First-principles data

As2 Ca1 Rb2 Sr1 [P-4m2] / r²SCAN+rVV10 / electron density of states mass 0.26 m_e / effective density of conduction states at 300 K 3.3e+18 per cm³ / distance to the next conduction band 0.93 eV / hole mass 1.6 m_e / hole density of states mass 2.5 m_e / effective density of valence states at 300 K 9.7e+19 per cm³
N6 Na3 Np2 Tc1 [C2/m] / r²SCAN / electron density of states mass 2.5 m_e / effective density of conduction states at 300 K 9.7e+19 per cm³ / distance to the next conduction band of its spin 0.28 eV / hole mass 0.47 m_e / hole density of states mass 6.3 m_e / effective density of valence states at 300 K 4e+20 per cm³
Mn1 O6 V2 Zr1 [P1] / r²SCAN+U / electron density of states mass 4.0 m_e / effective density of conduction states at 300 K 2e+20 per cm³ / distance to the next conduction band of its spin 0.25 eV / distance to the conduction bottom of the other spin 0.98 eV / hole mass 6.1 m_e / hole density of states mass 5.3 m_e
At2 Fr1 Rb1 [R-3m] / r²SCAN+rVV10 / electron density of states mass 0.28 m_e / effective density of conduction states at 300 K 3.7e+18 per cm³ / distance to the next conduction band 1.98 eV / hole mass 2.3 m_e / hole density of states mass 3.9 m_e / effective density of valence states at 300 K 2e+20 per cm³
Cs2 I6 Ta1 [Fm-3m] / r²SCAN+rVV10 / electron density of states mass 1.5 m_e / effective density of conduction states at 300 K 4.6e+19 per cm³ / distance to the next conduction band of its spin 0.00 eV / distance to the conduction bottom of the other spin 0.44 eV / hole mass 2.6 m_e / hole density of states mass 4.7 m_e
C22H24O2 [P-1] / r²SCAN+rVV10 / electron density of states mass 6.0 m_e / effective density of conduction states at 300 K 3.7e+20 per cm³ / distance to the next conduction band 1.15 eV / hole mass 15 m_e / hole density of states mass 15 m_e / effective density of valence states at 300 K 1.5e+21 per cm³
La2 O6 W1 [P2/c] / r²SCAN / electron density of states mass 8.3 m_e / effective density of conduction states at 300 K 6e+20 per cm³ / distance to the next conduction band 0.00 eV / hole mass 5.2 m_e / hole density of states mass 6.5 m_e / effective density of valence states at 300 K 4.2e+20 per cm³
Cl8 Rb1 Ta1 Tl2 [P2/m] / r²SCAN+rVV10 / electron density of states mass 2.8 m_e / effective density of conduction states at 300 K 1.2e+20 per cm³ / distance to the next conduction band 0.08 eV / hole mass 1.6 m_e / hole density of states mass 3.0 m_e / effective density of valence states at 300 K 1.3e+20 per cm³